According to HSE06, the yttrium scandium indium nitride YSc4InN6 [C2/m] has a calculated lowest direct band-gap energy E_dir of 2.537 eV.
At the PBEsol level, AsTe [Fm-3m] (-0.5% biaxial strain in the (111) plane) (remark: doubtful) shows a density of states within about 0.2 eV of the Fermi energy of 0.535 states/eV per atom and a mean Fermi velocity ⟨v_F⟩ of 14.81 10⁵ m/s.
At the TASK level, the potassium lanthanum tin oxide KLaSn2O6 [P4/mmm] (-1.5% uniaxial strain along [001]) shows a calculated lowest direct band-gap energy E_dir of 3.696 eV.
At the PBE+U level, In2Al2V2O9 [Pbam] shows a largest on-site spin moment of 1.040 Bohr magnetons.